DFT results

- N-terminated rock-salt TiN(111) barrier layer of 3 atomic planes between fcc Cu(111) leads, layers named in order from the bottom, domain matching 13:9:13 in surface cells, strain within 1%, close-packed rows offset in azimuth by 14° then 14° relative to the preceding layer, two leads crystallographically aligned: PBEsol + Landauer transport (remark: the same calculation in r2SCAN missed its lab check on sharp joins of pure metals; an idealized interface) specific resistance 1.83 fΩ m², ⟨R⟩, average electron reflection probability 67.1 %, Landauer–Büttiker conductance per unit area 0.3664 ×10¹⁵ S/m²